{"formula": "clean TiN(100) surface", "case": "bis(ethylcyclopentadienyl)ruthenium adsorbed on a full inhibitor layer of acetone (bound by acetone → C3H5O* + ½ H2; 3.4 per nm²), less one molecule per cell,, 1.78 nm² surface unit cell, gas-phase pressure of 10 Pa", "xc": "transition-state theory on r²SCAN+rVV10", "remark": "not checked against measurements; with estimated vibrations", "lg θeq for molecular adsorption at 250 °C, with no reactions considered": -3.8}
{"formula": "amorphous HfO2 with 6.7 OH per nm²", "case": "tris(methylcyclopentadienyl)yttrium adsorbed on a full inhibitor layer of aniline (bound by aniline + OH* → C6H6N* + H2O; 4.2 per nm²), less one molecule per cell,, 1.19 nm² cell, gas at 10 Pa", "xc": "transition-state theory on r²SCAN+rVV10", "remark": "not checked against measurements; one patch of a glass that a learned potential made; with estimated vibrations", "lg θeq for molecular adsorption at 250 °C, with no reactions considered": -5.7}
{"formula": "amorphous WO3 with 4.1 OH per nm² (a model of tungsten's native oxide), carrying the product of O-H* + Ru(EtCp)(dmpd) → O-Ru(EtCp)* + Hdmpd", "case": "H2 adsorbed, 1.46 nm² surface unit cell, gas-phase pressure of 10 Pa", "xc": "transition-state theory on HSE06-D3(BJ)//r²SCAN+rVV10", "remark": "not checked against measurements; one patch of a glass that a learned potential made; the precursor's own reaction is doubtful", "lg θeq for molecular adsorption at 250 °C, with no reactions considered": -6.5}
{"formula": "(2×2) oxygen-covered Ru(0001) surface (¼ ML in threefold hcp sites)", "case": "methoxo(methyl)bis(methylcyclopentadienyl)hafnium adsorbed, 1.01 nm² surface unit cell, gas-phase pressure of 10 Pa", "xc": "transition-state theory on optB88-vdW//r²SCAN+rVV10", "remark": "not checked against measurements; crowded by its periodic images", "lg θeq for molecular adsorption at 250 °C, with no reactions considered": -3.2}
{"formula": "amorphous MoO3 with 4.1 OH per nm² (a model of molybdenum's native oxide), carrying the product of O-H* + MoF6 → O-MoF5* + HF", "case": "H2 adsorbed, 1.46 nm² cell, gas at 10 Pa", "xc": "transition-state theory on optB88-vdW//r²SCAN+rVV10", "remark": "not checked against measurements; one patch of a glass that a learned potential made; the precursor's own reaction is doubtful", "lg θeq for molecular adsorption at 250 °C, with no reactions considered": -7.1}
{"formula": "clean W(110)", "case": "trichloro(cyclopentadienyl)hafnium adsorbed on a full inhibitor layer of aniline (bound by aniline → C6H6N* + ½ H2; 2.7 per nm²), 1.48 nm² surface unit cell, gas-phase pressure of 10 Pa", "xc": "transition-state theory on rev-vdW-DF2//r²SCAN+rVV10", "remark": "not checked against measurements; with estimated vibrations", "lg θeq for molecular adsorption at 250 °C, with no reactions considered": -8.4}
{"formula": "a-SiO2 slab with 4.1 surface OH per nm²", "case": "dicarbonyl(methylcyclopentadienyl)(nitrosyl)molybdenum adsorbed on a full inhibitor layer of bis(dimethylamino)dimethylsilane (bound by SiMe2(NMe2)2 + H* → SiC4H12N* + C2H7N; 2.1 per nm²), less one molecule per cell,, 1.45 nm² surface unit cell, gas-phase pressure of 10 Pa", "xc": "transition-state theory on HSE06-D3(BJ)//r²SCAN+rVV10", "remark": "not checked against measurements; one patch of a glass that a learned potential made; the reference layer relaxed to a lower form; the slab has a lower form; with estimated vibrations", "lg θeq for molecular adsorption at 250 °C, with no reactions considered": -6.6}
{"formula": "clean NiAl(110) surface", "case": "MoO2Cl2 adsorbed on a full inhibitor layer of butanethiol (bound by BuSH → C4H9S* + ½ H2; 6.5 per nm²), 0.92 nm² surface unit cell, gas-phase pressure of 10 Pa", "xc": "transition-state theory on rev-vdW-DF2//r²SCAN+rVV10", "remark": "not checked against measurements; with estimated vibrations", "lg θeq for molecular adsorption at 400 °C, with no reactions considered": -9.3}
{"formula": "disordered RuO2 layer on Ru(0001), with 3.8 OH per nm² (a model of ruthenium's native oxide)", "case": "(cyclopentadienyl)trimethoxohafnium adsorbed, 1.57 nm² surface unit cell, gas-phase pressure of 10 Pa", "xc": "transition-state theory on optB88-vdW//r²SCAN+rVV10", "remark": "not checked against measurements; includes a change of the surface's moments; includes a rearrangement of the surface; its electronic state is in doubt; one patch of a glass that a learned potential made", "lg θeq for molecular adsorption at 250 °C, with no reactions considered": 0.0}
{"formula": "fluorine-functionalized amorphous Al2O3 at a coverage of 7.2 F/nm²", "case": "tetrakis(dimethylamido)hafnium adsorbed on a full inhibitor layer of aniline (bound by aniline → aniline*; 0.9 per nm²), 1.11 nm² surface unit cell, gas-phase pressure of 10 Pa", "xc": "transition-state theory on optB88-vdW//r²SCAN+rVV10", "remark": "not checked against measurements; one patch of a glass that a learned potential made; the slab has a lower form; with estimated vibrations", "lg θeq for molecular adsorption at 250 °C, with no reactions considered": -1.4}
{"formula": "clean Cu(100)", "case": "tricarbonyl(trimethylenemethane)ruthenium adsorbed, 1.01 nm² surface unit cell, gas-phase pressure of 10 Pa", "xc": "transition-state theory on optB88-vdW//r²SCAN+rVV10", "remark": "not checked against measurements; the adsorbed molecule has a nearly broken bond", "lg θeq for molecular adsorption at 250 °C, with no reactions considered": -0.3}
{"formula": "bare Rh(111)", "case": "MoCl5 adsorbed on a full inhibitor layer of aniline (bound by aniline → C6H6N* + ½ H2; 3.0 per nm²), less one molecule per cell,, 0.99 nm² cell, gas at 10 Pa", "xc": "transition-state theory on optB88-vdW//r²SCAN+rVV10", "remark": "not checked against measurements; its electronic state is in doubt; r2SCAN+rVV10's magnetism here may be an artefact; with estimated vibrations", "lg θeq for molecular adsorption at 400 °C, with no reactions considered": 0.0}
{"formula": "hydroxylated rutile SnO2(110) with terminal and bridging OH at 4.7 and 4.7 per nm² respectively", "case": "HfCl4 adsorbed on a full inhibitor layer of (dimethylamino)trimethylsilane (bound by SiMe3(NMe2) + H* → SiC3H9* + C2H7N; 2.3 per nm²), less one molecule per cell,, 1.29 nm² surface unit cell, gas-phase pressure of 10 Pa", "xc": "transition-state theory on r²SCAN+rVV10", "remark": "not checked against measurements; sensitive to the slab's thickness; with estimated vibrations", "lg θeq for molecular adsorption at 250 °C, with no reactions considered": 0.0}
{"formula": "β-Si3N4(0001) with 6.0 Cl and 6.0 NH per nm²", "case": "(cyclopentadienyl)tris(dimethylamido)hafnium adsorbed, 1.50 nm² cell, gas at 10 Pa", "xc": "transition-state theory on ωB97M-V//r²SCAN+rVV10", "remark": "not checked against measurements", "lg θeq for molecular adsorption at 250 °C, with no reactions considered": -8.7}
{"formula": "bare Pt(111)", "case": "tricarbonyl(trimethylenemethane)ruthenium adsorbed on a full inhibitor layer of pyridine (bound by pyridine → C5H4N* + ½ H2; 4.2 per nm²), less one molecule per cell,, 1.67 nm² cell, gas at 10 Pa", "xc": "transition-state theory on optB88-vdW//r²SCAN+rVV10", "remark": "not checked against measurements; it binds more strongly between the inhibitors; with estimated vibrations", "lg θeq for molecular adsorption at 250 °C, with no reactions considered": -7.5}
{"formula": "hydroxylated monoclinic ZrO2(-111), with 4.5 bridging OH per nm², carrying the product of O-H* + Mo(NtBu)2(NMe2)2 → O-Mo(NtBu)2(NMe2)* + HNMe2", "case": "H2 adsorbed, 1.33 nm² surface unit cell, gas-phase pressure of 10 Pa", "xc": "transition-state theory on r²SCAN+rVV10", "remark": "not checked against measurements", "lg θeq for molecular adsorption at 250 °C, with no reactions considered": -7.8}
{"formula": "clean Ir(111)", "case": "tetrakis(dimethylamido)hafnium adsorbed, 1.02 nm² surface unit cell, gas-phase pressure of 10 Pa", "xc": "transition-state theory on r²SCAN+rVV10", "lg θeq for molecular adsorption at 250 °C, with no reactions considered": 0.0}
{"formula": "a-Si2N2O (NH2: 1.7 nm⁻², OH: 3.4 nm⁻², NH: 3.4 nm⁻²)", "case": "bis(cyclopentadienyl)ruthenium adsorbed, 1.18 nm² surface unit cell, gas-phase pressure of 10 Pa", "xc": "transition-state theory on HSE06-D3(BJ)//r²SCAN+rVV10", "remark": "not checked against measurements; one patch of a glass that a learned potential made; the slab has a lower form", "lg θeq for molecular adsorption at 250 °C, with no reactions considered": -5.3}